Relaxed structures from a DFT study of interstitial Fe in MgZnSe2 (P-4m2)

They can include metastable forms and reference structures, such as a clean host or a free molecule. Learned potentials proposed many of the starting structures, and made any amorphous part.

A periodic cell (FeMg12Se24Zn12, charge +2, net moment 4 μB), relaxed in DD-RSH-CAM:
49
Lattice="-4.0806 -8.1612 -5.8158 4.0806 -8.1612 5.8158 -8.1612 4.0806 5.8158" pbc="T T T"
Zn -6.119 -6.125 -2.748
Se -2.041 -12.256 -1.474
Se -6.125 -8.189 -1.495
Se -2.065 -8.157 -1.492
Se -6.111 -4.06 -1.49
Se -2.044 -4.071 -1.49
Fe -2.037 -14.277 0.003
Mg -4.101 -8.147 0.021
Mg -12.111 -4.184 0.01
Mg -8.138 -4.1 0.023
Mg -4.085 -4.097 0.025
Se -0.008 -14.272 1.484
Se -4.085 -10.175 1.524
Se -0.01 -10.141 1.54
Se -8.147 -6.139 1.515
Se -4.085 -6.122 1.508
Se -0.025 -6.118 1.495
Se -4.09 -2.073 1.528
Se -0.002 -2.086 1.532
Se -8.164 -2.039 1.487
Zn -10.182 -5.992 2.821
Zn -6.124 -10.187 2.905
Zn -2.061 -10.201 2.916
Zn -6.102 -6.107 2.91
Zn -2.06 -6.125 2.897
Zn -6.135 -2.057 2.903
Zn -2.062 -2.047 2.912
Zn -10.063 -2.034 2.997
Se -6.064 -12.244 4.283
Se -6.099 -8.155 4.287
Se -2.071 -8.159 4.286
Se 2.059 -8.144 4.343
Se -6.141 -4.079 4.298
Se -2.084 -4.089 4.28
Se -6.113 -0.015 4.297
Mg -0.111 -8.28 5.811
Mg -4.081 -8.164 5.806
Mg -8.049 -8.029 5.819
Mg -8.156 -4.061 5.799
Mg -4.11 -4.067 5.784
Mg -0.128 -3.971 5.81
Mg -8.141 -0.013 5.805
Mg -4.087 0 5.813
Se -4.08 -6.107 7.298
Se 0.023 -6.127 7.291
Se -4.058 -2.045 7.304
Zn -6.111 -6.239 8.638
Zn -6.119 -2.036 8.564
Zn -2.166 -6.139 8.807
